Simulation summary

[r2SCAN meta-GGA] AlSc3O6 (R-3, no. 148): lattice constant a = 8.681 angstrom, lattice constant c = 10.10 angstrom, mass density = 3.898 g cm⁻³, avg. NN distance rNN = 1.955 angstrom
[HSE06+D3] AlSeCl (P-1, no. 2): lattice constant a = 14.37 angstrom, unit-cell parameter b = 3.786 angstrom, lattice constant c = 6.770 angstrom, mass density = 2.834 g cm⁻³, avg. NN distance rNN = 2.203 angstrom, average nearest-neighbor distance around Se (CN = 3) = 2.429 angstrom; vs experimental value: AlSeCl (monoclinic, P21/m): density = 2.43 g/cm³